First-principles data

formula & symmetry & case & functional & result \\
\hline
TiMoS2Te2 & P-6m2, No. 187 & As atom occupying a Te lattice site (As_Te), 1 out of 8 & PBE+D3(BJ) & a 3.372 angstrom; c-axis lattice parameter 12.42 angstrom; mean distance between the dopant and its 3 nearest neighbours 2.543 angstrom; lattice volume change on a per-atom basis -1.655 % \\
LaBC & I4mm & - & r2SCAN & a 4.067 angstrom; c-axis lattice parameter 6.901 angstrom \\
Sc2TaNbO8 & P2 & - & PBE & a 4.837 angstrom; b-axis lattice constant 5.750 angstrom; c-axis lattice parameter 5.137 angstrom; D_calc 5.717 g/cc; nearest-neighbor distance averaged over all atoms 1.959 angstrom; lattice angle β of the conventional cell 91.19 deg \\
ZrTiC2 & R-3m, No. 166 & Sc atom occupying a Ti lattice site (Sc_Ti), 1 out of 7 & PBEsol & a 3.197 angstrom; c-axis lattice parameter 15.55 angstrom; mean distance between the dopant and its 6 nearest neighbours 2.266 angstrom; lattice volume change on a per-atom basis 1.383 % \\